Calculated properties

[PET-OMAD-S (machine-learned potential)] Ca7MgC16 (Fmmm): formation energy from the elements = 0.17 eV per atom
[DFT-LDA] Hf3Au5 (P4/mmm), (1 1 0) surface, thickness t = 12.4 Å (remark: doubtful: it includes the strain energy of another functional's geometry): surface energy per unit area = 1.91 J m⁻²
[r2SCAN meta-GGA] Sc2Mo2C3 (C2/m), (0 0 1) surface, thickness t = 5.2 Å: average DOS within approximately ±0.2 eV of the Fermi level = 0.644 states/eV per atom
[DFT (PBEsol)] LaInO3 (P2_1/m), (0 1 0) surface, thickness t = 8.2 Å: valence band maximum below the vacuum level = 5.28 eV
[DFT-LDA] La3Y2ScTe6 (P-1): average DOS within approximately ±0.4 eV of the Fermi level = 0.634 states/eV per atom
[optB86b-vdW] Rb2PdI6 (I4/m), neutral I-on-Pd antisite, 36-atom cell (remark: doubtful): net spin magnetic moment per cell = 0.001 μ_B, max. atomic spin moment ms = 0.000 μ_B
[DFT (PBEsol)] MgZnO2 (P-421m), neutral O vacancy (next to 3 Mg and 1 Zn), 32-atom cell, from the pure elements: defect formation enthalpy ΔHf = 5.32 eV
[r2SCAN+rVV10] RhSbS3, substitutional Ir impurity at the Rh site in a sheet, on 1 of 8 sublattice sites: EA = 4.76 eV
[HSE06 hybrid DFT] HgAs2 (P-3m1), (10-11) surface, 13.9 Å film: work function φ = 4.61 eV
[r2SCAN+D3(BJ)-ATM] Zr2TaSnSe8 (Pm): average DOS within approximately ±0.4 eV of the Fermi level = 0.225 states/eV per atom
[r2SCAN meta-GGA] Ba3SiO5 (I4/mcm), Na substituting for Ba (10-fold site), 1 in 12: a = 7.334 angstrom, lattice parameter c = 11.14 angstrom, average distance from the impurity site to the 10 nearest atoms = 2.963 angstrom, change in cell volume per atom = -0.243 %
[r2SCAN+SOC] MgPt2Si2 (C2/m): formation energy from the elements = -0.71 eV per atom
[r2SCAN meta-GGA] kesterite-type Cu2ZnGeS4, substitutional Ga impurity at the Cu site (site 1 of 2), on 1 of 8 sublattice sites (remark: doubtful): ΔE_sub = 1.78 eV
[DFT (PBEsol)] Pt6PdAl (P4/mmm): average DOS within approximately ±0.4 eV of the Fermi level = 0.927 states/eV per atom
[mBEEF] ThCd2 (P6/mmm), (10-11) surface, 8.0 Å film (remark: doubtful: it includes the strain energy of another functional's geometry): surface energy per unit area = 0.90 J m⁻²
[LAK] Ti2TaMoPt4Al8 (Fmm2): average DOS within approximately ±0.4 eV of the Fermi level = 0.611 states/eV per atom
[revTPSS] GeSc2Te4 (R3m): average DOS within approximately ±0.4 eV of the Fermi level = 0.219 states/eV per atom
[r2SCAN+D3(BJ)-ATM] Bi2Si2O7 (C2/m), (1 1 0) surface, thickness t = 5.6 Å: computed smallest direct gap = 3.193 eV
[HSE06 hybrid DFT] Sc2Si3 (Fdd2), substitutional Zr impurity at the Sc site, on 1 of 12 sublattice sites: ΔE_sub = -0.21 eV
[r2SCAN+SOC] Ca2In3 (Fdd2), Zn substituting for In (site 1 of 2), 1 in 18 (remark: doubtful: it includes the strain energy of another functional's geometry): ΔE_sub = 0.62 eV
[HSE06+D3] Ge6As4SbP (Cm): computed Eg = 0.93 eV
[DFT (PBEsol)] TaCu (P4/nmm), (1 1 0) surface, thickness t = 7.9 Å: surface energy per unit area = 2.41 J m⁻²
[r2SCAN meta-GGA] CaMg14Zr (P-6m2): a = 6.502 angstrom, lattice parameter c = 10.27 angstrom
[DSH] CdS (Cm), substitutional Se impurity at the S site (site 4 of 6), on 1 of 24 sublattice sites: computed largest energy gap near the Fermi level = 2.587 eV, computed energy separation between the highest filled and lowest empty states = 2.587 eV [observed: undoped CdS (wurtzite, P63mc): band gap 2.42 eV (at Γ)]
[r2SCAN meta-GGA] Co2Ni2Cu3 (C2/m): average DOS within approximately ±0.4 eV of the Fermi level = 0.734 states/eV per atom, spin polarisation in the vicinity of the Fermi level = -61.10 %, max. atomic spin moment ms = 1.929 μ_B
[DFT (PBEsol)] V2TiO5 (Cmcm), (0 0 1) surface, thickness t = 14.6 Å (remark: doubtful: the result may have an error that comes from the set-up or the analysis): max. atomic spin moment ms = 1.456 μ_B
[DFT (PBEsol)] InSeO3F (P-1): formation energy from the elements = -1.43 eV per atom
[HSE06 hybrid DFT] Ta3WSe8, neutral vacancy on the Se sublattice (site 3 of 4) in a sheet, 36-atom supercell, referenced to the pure elements (remark: doubtful: it includes the strain energy of another functional's geometry): defect formation enthalpy ΔHf = 2.96 eV
[HSE06 hybrid DFT] Hf2Ti2BiSb (I4mm), (1 0 0) surface, thickness t = 5.9 Å (remark: doubtful: the cells may differ in a second way, such as a distortion that only some of them made, so their differences needn't come from the stated change): work function φ = 3.92 eV
[DFT (PBEsol)] akimotoite (MgSiO3), substitutional Ti impurity at the Si site, on 1 of 14 sublattice sites: ΔE_sub = -0.56 eV
[optPBE-vdW] NaCl-type CeN, (1 1 0) surface, thickness t = 8.8 Å: computed Eg = 0.00 eV [observed: bulk CeN (Fm-3m): band gap 0 eV (a metal, no gap)]
[HSE06 hybrid DFT] VMoN2 (P-6m2), (11-20) surface, thickness t = 7.0 Å: computed Eg = 0.00 eV